Calculated properties

Compound; Symmetry; Case; Method; Result
Sr3CaIr2Rh6; R3m; -; PET-OMAD-S (machine-learned potential); "polycrystalline transverse sound velocity 2.207 km s⁻¹; ΘD (elastic) 280.6 K"
Y2Ni4ZnAs3; C222; Cu_Ni (site 2 of 3), 1/12 substitution; GGA-PBEsol; substitution energy E_sub 0.46 eV